Computed values

Within LDA, MnWCoNi (space group Fmmm) is found to have a D(E) averaged from about 0.4 eV below to about 0.4 eV above EF of 1.128 states/eV per atom and a ΔH_mix relative to Mn2CoNi (Pmmm) and W2CoNi (Pmmm) of -36.15 meV per atom.
Within WC, a free-standing 2D crystal of ordered HfTe1.5S1.5 is found to have a D(E) averaged from about 0.4 eV below to about 0.4 eV above EF of 0.199 states/eV per atom.
Hf2Ta2NbC5 (space group R-3m) was studied in GGA-PBEsol, where its D(E) averaged from about 0.4 eV below to about 0.4 eV above EF equals 0.270 states/eV per atom.
Within GGA-PBE, a Ge-on-As substitution (GeAs) in CaCo2As2 (space group I4/mmm) (25% Ge doping) is found to have a D(E) averaged from about 0.4 eV below to about 0.4 eV above EF of 0.681 states/eV per atom, a net magnetic moment of the simulation cell (spin only) of 2.164 μ_B and a maximum atom-resolved spin moment of 0.561 μ_B.
Within LDA, InGa2AsSb2 (space group P3m1) is found to have a D(E) averaged from about 0.4 eV below to about 0.4 eV above EF of 0.088 states/eV per atom.
Within r²SCAN, La substituting for Sr in SrAg2AlSb (space group I4mm) (1 in 5) is found to have a D(E) averaged from about 0.4 eV below to about 0.4 eV above EF of 0.265 states/eV per atom.
Within GFN1-xTB (tight binding), an As-on-C substitution (AsC) (site 3 of 5) in MoSi4C5 (space group P3m1) (1 of 20 replaced) is found to have a D(E) averaged from about 0.4 eV below to about 0.4 eV above EF of 0.286 states/eV per atom.
An O-on-N substitution (ON) (site 1 of 2) in HfZr2N3 (space group Immm) (16.7% O doping) was studied in AM05, where its D(E) averaged from about 0.4 eV below to about 0.4 eV above EF equals 0.345 states/eV per atom.
Within r²SCAN, a Cu-on-Si substitution (CuSi) (next to 1 Ni, 5 Pt and 2 Si) in Pt3NiSi4 (space group P2_1/m) (12.5% Cu doping) is found to have a D(E) averaged from about 0.4 eV below to about 0.4 eV above EF of 0.252 states/eV per atom.
Within GFN1-xTB (tight binding), an As-on-S substitution (AsS) (site 5 of 8) in Ti2WMoS8 (space group P3m1) (1 of 24 replaced) (remark: doubtful: it relaxed to a cell whose proportions differ from the given one's by over 8%) is found to have a D(E) averaged from about 0.4 eV below to about 0.4 eV above EF of 0.514 states/eV per atom.
A neutral C-on-Ge antisite in Si3CGe2 (space group I-4m2) (30-atom cell) was studied in revPBE, where its D(E) averaged from about 0.4 eV below to about 0.4 eV above EF equals 0.100 states/eV per atom.
A Cl-on-Te substitution (ClTe) (site 1 of 4) in NbWSe2Te2 (space group P3m1) (1 of 12 replaced) was studied in PBE+D3(BJ) (remark: doubtful: the average over energy may be far from the value at the Fermi level itself, and can even change the other way), where its D(E) averaged from about 0.4 eV below to about 0.4 eV above EF equals 0.486 states/eV per atom.
Within GGA-PBEsol, an Al-on-Si substitution (AlSi) (site 4 of 5) in SnSi5 (space group P-3m1) (1 of 30 replaced) is found to have a D(E) averaged from about 0.4 eV below to about 0.4 eV above EF of 0.115 states/eV per atom.
Within r2SCAN+rVV10, a neutral Pt interstitial in WPtS3Te (space group P3m1) (24-atom cell) is found to have a D(E) averaged from about 0.4 eV below to about 0.4 eV above EF of 0.383 states/eV per atom.
Pb substituting for Ti (next to 2 C and 4 N) in Ti2CN (space group Pmmn) (12.5% Pb) was studied in GGA-PBEsol, where its D(E) averaged from about 0.4 eV below to about 0.4 eV above EF equals 0.355 states/eV per atom.
Within GGA-PBEsol, an In-on-Al substitution (InAl) in CoCuAl (space group F-43m) (1 of 8 replaced) (remark: doubtful) is found to have a D(E) averaged from about 0.4 eV below to about 0.4 eV above EF of 1.098 states/eV per atom, a degree of spin polarisation around EF of -2.04 %, a net magnetic moment of the simulation cell (spin only) of 0.209 μ_B and a maximum atom-resolved spin moment of 0.598 μ_B.